Within r2SCAN meta-GGA, Li5O30V12 [Amm2, No. 38] (remark: the magnetic order is undecided) is found to have a maximum magnetic moment on an individual atom of 0.36 Bohr magnetons, a saturation magnetisation μ_0M_s of 0.06 T and an energetic preference for ferromagnetism over the lowest-lying alternative ordering of -4 meV per magnetic atom.